an isolated pair of neutral Mg and Te atoms (lowest electronic state found, classical scattering by the repulsive part of the potential, by centre-of-mass energy) was studied in scalar-relativistic MP2 (remark: not checked against measurements), where its σMT(E = 100 eV) equals 3.82 Å², its σMT(E = 300 eV) equals 2.29 Å² and its σMT(E = 1000 eV) equals 1.16 Å².

Within scalar-relativistic CCSD(T), an isolated pair of neutral Mg and W atoms (lowest electronic state found, classical scattering by the repulsive part of the potential, by centre-of-mass energy) (remark: not checked against measurements; less sure, as one determinant describes the pair poorly) is found to have a σMT(E = 300 eV) of 2.25 Å², a σMT(E = 1000 eV) of 1.15 Å² and a σMT(E = 3000 eV) of 0.578 Å².

an isolated neutral Na–K atom pair (lowest electronic state found, classical scattering by the repulsive part of the potential, by centre-of-mass energy) was studied in scalar-relativistic CCSD(T) (remark: not checked against measurements), where its σMT(E = 100 eV) equals 2.94 Å², its σMT(E = 300 eV) equals 1.49 Å², its σMT(E = 1000 eV) equals 0.683 Å² and its σMT(E = 3000 eV) equals 0.277 Å².

Within scalar-relativistic Hartree-Fock, an isolated neutral Ga–Rb atom pair (lowest electronic state found, classical scattering by the repulsive part of the potential, by centre-of-mass energy) (remark: not checked against measurements) is found to have a σMT(E = 100 eV) of 4.34 Å², a σMT(E = 300 eV) of 2.56 Å², a σMT(E = 1000 eV) of 1.40 Å² and a σMT(E = 3000 eV) of 0.735 Å².

Within scalar-relativistic MP2, an isolated pair of neutral Mg and Rh atoms (lowest electronic state found, classical scattering by the repulsive part of the potential, by centre-of-mass energy) (remark: not checked against measurements) is found to have a σMT(E = 100 eV) of 3.49 Å², a σMT(E = 300 eV) of 2.10 Å², a σMT(E = 1000 eV) of 1.04 Å² and a σMT(E = 3000 eV) of 0.495 Å².

Within scalar-relativistic ωB97M-V, an isolated neutral P–Zn atom pair (lowest electronic state found, classical scattering by the repulsive part of the potential, by centre-of-mass energy) (remark: not checked against measurements) is found to have a σMT(E = 100 eV) of 3.03 Å², a σMT(E = 300 eV) of 1.79 Å², a σMT(E = 1000 eV) of 0.932 Å² and a σMT(E = 3000 eV) of 0.435 Å².

Within scalar-relativistic r2SCAN, an isolated neutral I–Au atom pair (lowest electronic state found, classical scattering by the repulsive part of the potential, by centre-of-mass energy) (remark: not checked against measurements) is found to have a σMT(E = 100 eV) of 5.78 Å², a σMT(E = 300 eV) of 3.88 Å², a σMT(E = 1000 eV) of 2.28 Å² and a σMT(E = 3000 eV) of 1.28 Å².

an isolated neutral Ga–Zr atom pair (lowest electronic state found, classical scattering by the repulsive part of the potential, by centre-of-mass energy) was studied in scalar-relativistic MP2 (remark: not checked against measurements; less sure, as one determinant describes the pair poorly), where its σMT(E = 100 eV) equals 4.25 Å², its σMT(E = 300 eV) equals 2.60 Å², its σMT(E = 1000 eV) equals 1.42 Å² and its σMT(E = 3000 eV) equals 0.761 Å².

Within scalar-relativistic ωB97M-V, an isolated neutral Zn–Sb atom pair (lowest electronic state found, classical scattering by the repulsive part of the potential, by centre-of-mass energy) (remark: not checked against measurements) is found to have a σMT(E = 100 eV) of 4.44 Å², a σMT(E = 300 eV) of 2.86 Å², a σMT(E = 1000 eV) of 1.58 Å² and a σMT(E = 3000 eV) of 0.832 Å².

Within scalar-relativistic PBE0, an isolated neutral Pd–W atom pair (lowest electronic state found, classical scattering by the repulsive part of the potential, by centre-of-mass energy) (remark: not checked against measurements) is found to have a σMT(E = 100 eV) of 4.90 Å², a σMT(E = 300 eV) of 3.30 Å², a σMT(E = 1000 eV) of 1.97 Å² and a σMT(E = 3000 eV) of 1.12 Å².

an isolated neutral Ti–Lu atom pair (lowest electronic state found, classical scattering by the repulsive part of the potential, by centre-of-mass energy) was studied in scalar-relativistic PBE0 (remark: not checked against measurements), where its σMT(E = 100 eV) equals 4.01 Å², its σMT(E = 300 eV) equals 2.55 Å², its σMT(E = 1000 eV) equals 1.44 Å² and its σMT(E = 3000 eV) equals 0.769 Å².

an isolated pair of neutral O and Fe atoms (lowest electronic state found, classical scattering by the repulsive part of the potential, by centre-of-mass energy) was studied in scalar-relativistic ωB97M-V (remark: not checked against measurements), where its σMT(E = 100 eV) equals 1.94 Å², its σMT(E = 300 eV) equals 1.15 Å², its σMT(E = 1000 eV) equals 0.585 Å² and its σMT(E = 3000 eV) equals 0.252 Å².

an isolated neutral P–In atom pair (lowest electronic state found, classical scattering by the repulsive part of the potential, by centre-of-mass energy) was studied in scalar-relativistic Hartree-Fock (remark: not checked against measurements), where its σMT(E = 100 eV) equals 3.94 Å², its σMT(E = 300 eV) equals 2.39 Å², its σMT(E = 1000 eV) equals 1.26 Å² and its σMT(E = 3000 eV) equals 0.602 Å².

Within scalar-relativistic CCSD(T), an isolated neutral C–Mg atom pair (lowest electronic state found, classical scattering by the repulsive part of the potential, by centre-of-mass energy) (remark: not checked against measurements) is found to have a σMT(E = 100 eV) of 1.69 Å², a σMT(E = 300 eV) of 0.831 Å², a σMT(E = 1000 eV) of 0.339 Å² and a σMT(E = 3000 eV) of 0.116 Å².

an isolated neutral Kr–Tc atom pair (lowest electronic state found, classical scattering by the repulsive part of the potential, by centre-of-mass energy) was studied in scalar-relativistic CCSD(T) (remark: not checked against measurements; less sure, as one determinant describes the pair poorly), where its σMT(E = 100 eV) equals 4.80 Å², its σMT(E = 300 eV) equals 3.03 Å², its σMT(E = 1000 eV) equals 1.63 Å² and its σMT(E = 3000 eV) equals 0.850 Å².

an isolated neutral Cu–Y atom pair (lowest electronic state found, classical scattering by the repulsive part of the potential, by centre-of-mass energy) was studied in scalar-relativistic PBE0 (remark: not checked against measurements), where its σMT(E = 100 eV) equals 3.83 Å², its σMT(E = 300 eV) equals 2.41 Å², its σMT(E = 1000 eV) equals 1.37 Å² and its σMT(E = 3000 eV) equals 0.725 Å².

an isolated neutral Sc–Ir atom pair (lowest electronic state found, classical scattering by the repulsive part of the potential, by centre-of-mass energy) was studied in scalar-relativistic r2SCAN (remark: not checked against measurements), where its σMT(E = 100 eV) equals 3.99 Å², its σMT(E = 300 eV) equals 2.64 Å², its σMT(E = 1000 eV) equals 1.51 Å² and its σMT(E = 3000 eV) equals 0.809 Å².

an isolated pair of neutral Zr and Pb atoms (lowest electronic state found, classical scattering by the repulsive part of the potential, by centre-of-mass energy) was studied in scalar-relativistic LDA (remark: not checked against measurements), where its σMT(E = 100 eV) equals 5.68 Å², its σMT(E = 300 eV) equals 3.62 Å², its σMT(E = 1000 eV) equals 2.07 Å² and its σMT(E = 3000 eV) equals 1.14 Å².

Within scalar-relativistic Hartree-Fock, an isolated pair of neutral Zn and In atoms (lowest electronic state found, classical scattering by the repulsive part of the potential, by centre-of-mass energy) (remark: not checked against measurements) is found to have a σMT(E = 100 eV) of 4.45 Å², a σMT(E = 300 eV) of 2.86 Å², a σMT(E = 1000 eV) of 1.54 Å² and a σMT(E = 3000 eV) of 0.817 Å².

an isolated neutral Sc–Bi atom pair (lowest electronic state found, classical scattering by the repulsive part of the potential, by centre-of-mass energy) was studied in scalar-relativistic PBE0 (remark: not checked against measurements), where its σMT(E = 100 eV) equals 5.14 Å², its σMT(E = 300 eV) equals 3.11 Å², its σMT(E = 1000 eV) equals 1.65 Å² and its σMT(E = 3000 eV) equals 0.863 Å².

Within scalar-relativistic ωB97M-V, an isolated neutral Al–Cs atom pair (lowest electronic state found, classical scattering by the repulsive part of the potential, by centre-of-mass energy) (remark: not checked against measurements) is found to have a σMT(E = 100 eV) of 4.60 Å², a σMT(E = 300 eV) of 2.53 Å², a σMT(E = 1000 eV) of 1.25 Å² and a σMT(E = 3000 eV) of 0.584 Å².

an isolated pair of neutral La and W atoms (lowest electronic state found, classical scattering by the repulsive part of the potential, by centre-of-mass energy) was studied in scalar-relativistic PBE0 (remark: not checked against measurements), where its σMT(E = 100 eV) equals 5.49 Å², its σMT(E = 300 eV) equals 3.69 Å², its σMT(E = 1000 eV) equals 2.17 Å² and its σMT(E = 3000 eV) equals 1.23 Å².

Within scalar-relativistic CCSD(T), an isolated pair of neutral Ag and Cd atoms (lowest electronic state found, classical scattering by the repulsive part of the potential, by centre-of-mass energy) (remark: not checked against measurements; less sure, as one determinant describes the pair poorly) is found to have a σMT(E = 100 eV) of 5.40 Å² and a σMT(E = 300 eV) of 3.46 Å².

Within scalar-relativistic ωB97M-V, an isolated neutral Ne–S atom pair (lowest electronic state found, classical scattering by the repulsive part of the potential, by centre-of-mass energy) (remark: not checked against measurements) is found to have a σMT(E = 100 eV) of 2.22 Å², a σMT(E = 300 eV) of 1.29 Å², a σMT(E = 1000 eV) of 0.575 Å² and a σMT(E = 3000 eV) of 0.228 Å².